First-principles data

- BaCaAl₄Se₄Te₄ [C222, orthorhombic], under uniaxial strain of -0.75% in the [010] direction: DFT-r2SCAN maximum distance from Al to its first-shell neighbors 2.654 Å, average transverse strain 0.153 %
- MnFeRhGe [F4̄3m, cubic]: PET-OMat-S (machine-learned potential) longitudinal sound speed in the polycrystalline material 5.439 km/s, v_t (polycrystal) 2.796 km/s, Θ_D (elastic) 398.5 K
- Sr₃Pd₇Cu₂ [R3̄m, rhombohedral], P = 2.5 GPa: r²SCAN+D3(BJ) mean density of states in a window of roughly ±0.4 eV centred on E_F 0.366 states/eV per atom
- Cs₂CaSnO₄ [P2/m, monoclinic]: SevenNet-l3i5 (machine-learned potential) E_f -1.78 eV per atom
- Hg₂ZnSb₂ [P3m1, trigonal]: optB88-vdW mean density of states in a window of roughly ±0.2 eV centred on E_F 0.356 states/eV per atom
- SrLaZn2Si2 [P-3m1]: SG4 E_f -0.57 eV per atom
- MoIr3Co2 [P-6m2], on the lattice of MoCu3Co2: LAK mean density of states in a window of roughly ±0.2 eV centred on E_F 0.614 states/eV per atom, spin polarization near E_F -37.07 %, largest local spin magnetic moment μ_spin 2.019 μ_B
- Na₂HI [P4/mmm, tetragonal]: PBEsol+D3 orientationally averaged effective hole mass (harmonic average) 1.168 m_0, polycrystalline shear modulus in the Voigt-Reuss-Hill approximation 12.07 GPa, Hill-averaged Young's modulus 30.26 GPa, stiffness matrix element C11 39.56 GPa, stiffness matrix element C12 16.01 GPa
- NiAg8In5 [Amm2], -1.5% biaxial strain in the (001) plane, other dimensions held: DFT-r2SCAN ⟨d_NN⟩ 2.826 Å, minimum first-shell coordination distance d_min of Ni 2.841 Å, maximum distance from Ni to its first-shell neighbors 3.063 Å
- Sr₄PdAu₃ [Pmm2, orthorhombic], under uniaxial strain of +0.75% in the [001] direction: DFT-PBEsol (remark: doubtful) mean density of states in a window of roughly ±0.2 eV centred on E_F 0.479 states/eV per atom
- K₃TaSeTe₃ [R3m, rhombohedral], under uniaxial strain of -0.5% in the [0001] direction: revM11 computed minimum direct band gap 6.288 eV
- Cu₃Mg [Pm3̄m, cubic]: EAM (force field) compression modulus 99 GPa
- GaAl4B3N8 [P3m1]: rev-vdW-DF2 average volume per atom 13.2 Å³ per atom
- IrCo3Ni [Imm2], -1% biaxial strain in the (010) plane: DFT-HSE06 magnetic moment per atom 0.00 μB/atom
- TaMo₂B₂ [P4/mbm, tetragonal], +0.8% isotropic strain within the (001) plane: DFT-PBEsol average volume per atom 11.7 Å³ per atom
- Y₄Ir₇Ge₆ [Im3̄m, cubic]: r²SCAN+SOC average volume per atom 17.2 Å³ per atom